Computed values

crystal  space group  system  theory  result
PdRuSc₂  P4/mmm  -  r2SCAN+SOC  density of states within about 0.2 eV of the Fermi level 0.274 states/eV per atom; mean Fermi velocity 5.395 10⁵ m/s
AlBa₂  C2/m  -  DFT (LDA)  density of states within about 0.2 eV of the Fermi level 1.447 states/eV per atom
CrHf₂In  P4/mmm  -  DFT-PBEsol  density of states within about 0.2 eV of the Fermi level 0.722 states/eV per atom; mean Fermi velocity 3.258 10⁵ m/s; shear modulus (Hill average) 53.00 GPa; Young's modulus (Hill average) 139.9 GPa; elastic constant C11 213.8 GPa; elastic constant C12 81.65 GPa
Ti3TaNb  C2/m  (110) surface, 6.4 Å film  DFT-HSE06  density of states within about 0.2 eV of the Fermi level 1.008 states/eV per atom